Simulation summary

ZnSnSe₃ in R3̄; DFT (LDA) (remark: doubtful: it includes the strain energy of another functional's geometry); E_f -0.37 eV per atom
Pb₃SnSe₃Te in Amm2, -3% biaxial strain in the (001) plane; WC; cell volume per atom 28.6 Å³/atom
AlGa₄NAs₄ in R3m; optB88-vdW; DOS within ~0.2 eV of EF 0.040 states/eV per atom
Sr₄ZnCdSi₄O₂S₁₂ in P4̄, +3% uniaxial strain along [100]; RS-DDH; calculated lowest direct bandgap 5.068 eV